First-principles data

With PBEsol, we obtain for Cu₃Rh [Pmmm] (at the lattice parameters of AuCu₃) a N(E) within ~0.2 eV of EF of 0.984 states/eV per atom, an avg. Fermi velocity vF of 2.885 10⁵ m/s, a spin polarization near EF of -10.41 % and a largest on-site spin moment of 0.226 μ_B.
With PBEsol, we obtain for NbZrAs [I4/mmm] (+1.6% biaxial strain in (001), no Poisson relaxation) a N(E) within ~0.2 eV of EF of 0.541 states/eV per atom, a strain energy per atom of 10.18 meV atom⁻¹ and an average in-plane normal stress (+ tensile, − compressive) of 5.516 GPa.
With HSE06, we obtain for NbCaBa₂Se₆ [C2/m] a N(E) within ~0.2 eV of EF of 0.268 states/eV per atom.
With SCAN+rVV10, we obtain for Ag₄PdCa [F-43m] (ε_biax = -0.5% in the (111) plane) a N(E) within ~0.2 eV of EF of 0.251 states/eV per atom, a strain energy per atom of 0.282 meV atom⁻¹ and an average in-plane normal stress (+ tensile, − compressive) of -0.746 GPa.
Calculations on Ga2Al3PBi4 [R3m] (on the lattice of Ga2Al3PSb4) with r2SCAN yield a N(E) within ~0.2 eV of EF of 0.030 states/eV per atom.
With r2SCAN+rVV10, we obtain for Pd2CuZn [P4mm] (remark: doubtful: it relaxed to a cell whose proportions differ from the given one's by over 8%) a N(E) within ~0.2 eV of EF of 0.340 states/eV per atom and an avg. Fermi velocity vF of 6.726 10⁵ m/s.
Calculations on Nb₃TiC₂ [P3m1] with mBEEF yield a N(E) within ~0.2 eV of EF of 0.657 states/eV per atom.
Calculations on NbMoZrN₃ [P3m1] with PBEsol+SOC yield a N(E) within ~0.2 eV of EF of 0.515 states/eV per atom.
Calculations on Ti2ZnN [P63/mmc] (+1% biaxial strain in the (0001) plane) with HSE06 yield a N(E) within ~0.2 eV of EF of 0.325 states/eV per atom, a strain energy per atom of 3.236 meV atom⁻¹ and an average in-plane normal stress (+ tensile, − compressive) of 3.919 GPa.
Calculations on NiSi [P4/nmm] with GW (G0W0 from PBE) yield a N(E) within ~0.2 eV of EF of 0.263 states/eV per atom and an avg. Fermi velocity vF of 5.163 10⁵ m/s.
With r2SCAN+D3(BJ)-ATM+SOC, we obtain for Sn₂VS₃Se₃ [R3] (ε_biax = +1.2% in the (0001) plane) a N(E) within ~0.2 eV of EF of 0.283 states/eV per atom, a strain energy per atom of 2.887 meV atom⁻¹ and an average in-plane normal stress (+ tensile, − compressive) of 1.651 GPa.
With r2SCAN+SOC, we obtain for Au₂RhY [I4/mmm] a N(E) within ~0.2 eV of EF of 0.292 states/eV per atom and an avg. Fermi velocity vF of 4.679 10⁵ m/s.
Calculations on Al₂GaPdIr₂Ti₃ [Amm2] with HSE06 yield a N(E) within ~0.2 eV of EF of 0.141 states/eV per atom.
With TM, we obtain for AlNi₂Si [Fm-3m] (at the lattice parameters of Ru₂AlSi) a N(E) within ~0.2 eV of EF of 0.349 states/eV per atom, an avg. Fermi velocity vF of 7.117 10⁵ m/s and a largest on-site spin moment of 0.000 μ_B.
Calculations on MgYAl4 [Immm] with r2SCAN+rVV10 yield a N(E) within ~0.2 eV of EF of 0.340 states/eV per atom.
Calculations on InAlTe2 [R-3m] with PBEsol yield a N(E) within ~0.2 eV of EF of 0.290 states/eV per atom, an avg. Fermi velocity vF of 6.879 10⁵ m/s, a Voigt–Reuss–Hill shear modulus of 17.81 GPa, a Young's modulus (Voigt–Reuss–Hill average) of 46.42 GPa, a C11 of 75.94 GPa and a C12 of 31.47 GPa.
With r2SCAN, we obtain for α-WC (ε_biax = -3% in the (11-20) plane) a N(E) within ~0.2 eV of EF of 0.135 states/eV per atom, a strain energy per atom of 56.57 meV atom⁻¹ and an average in-plane normal stress (+ tensile, − compressive) of -30.18 GPa.
Calculations on Ga₃NSb₂ [I-4m2] with HSE06 yield a N(E) within ~0.2 eV of EF of 0.136 states/eV per atom.
Calculations on Ti2CuGe [P4/mmm] (+1% biaxial strain in the (001) plane) with optB88-vdW yield a N(E) within ~0.2 eV of EF of 1.007 states/eV per atom, an avg. Fermi velocity vF of 2.403 10⁵ m/s, a strain energy per atom of 0.926 meV atom⁻¹ and an average in-plane normal stress (+ tensile, − compressive) of 1.038 GPa.
Calculations on Pt₂TiSe₆ [P-3m1] (under 6 GPa pressure) with rev-vdW-DF2 yield a N(E) within ~0.2 eV of EF of 0.286 states/eV per atom.
Calculations on Heusler AlCu₂Ti with LDA yield a N(E) within ~0.2 eV of EF of 0.418 states/eV per atom and an avg. Fermi velocity vF of 4.976 10⁵ m/s.
With HSE06, we obtain for AuCu [P-3m1] a N(E) within ~0.2 eV of EF of 0.244 states/eV per atom and an avg. Fermi velocity vF of 13.00 10⁵ m/s.
Calculations on AuCuTe₂ [P3m1] with optB88-vdW yield a N(E) within ~0.2 eV of EF of 0.768 states/eV per atom and an avg. Fermi velocity vF of 4.922 10⁵ m/s.
With HISS, we obtain for Al₃IrHf₃Si₂ [P-62m] a N(E) within ~0.2 eV of EF of 0.400 states/eV per atom.